DFT results

PBEsol ΔSCF on HSE06 geometries run on crystalline Si(001) with a nitrided SiO₂ overlayer, Si atom (bonded to 3 O at 1.61 to 1.62 Å and 1 N at 1.73 Å; 2.1 Å from the defect's centre; 1.7 Å into the amorphous SiO2 from the interface) at an N dangling bond (backed by two Si) with added F (charge 0; 2.1 Å into the amorphous SiO2 from the interface) in a stack (remark: atoms' shifts narrowly missed their lab check; one small model of the interface; the frozen core made Si's shifts 12% too large in test molecules) finished: ΔBE (Si 2p, same atom, with defect minus without) = 0.17 eV, initial-state contribution to the Si 2p core-level shift relative to the same atom without the defect = 0.21 eV, screening part of the defect-induced Si 2p core-level shift (same atom, with vs. without the defect) = -0.04 eV
HSE06 ΔSCF run on 4H-SiC(112̄0) surface covered with nitrided SiO₂, Si atom (bonded to 1 H at 1.48 Å, 1 N at 1.77 Å and 2 C at 1.91 to 1.92 Å; 3.4 Å from the defect's centre; 0.7 Å into the 4H-SiC from the interface) at interstitial H (charge +1; at the interface) in a stack (remark: atoms' shifts narrowly missed their lab check; one small model of the interface; the frozen core made Si's shifts 12% too large in test molecules) finished: ΔBE (Si 2p, same atom, with defect minus without) = 0.53 eV